Calculated properties

Within DFT-PBEsol, a substitutional Sb impurity at the Zn site in B4 ZnO (defect charge +2, spin magnetic moment 1 μB) is found to have an on-site force constant of Sb (softest direction) of 21.6 eV/Å², an on-site force constant of Sb (intermediate direction) of 23.6 eV/Å² and an on-site force constant of Sb (stiffest direction) of 23.6 eV/Å².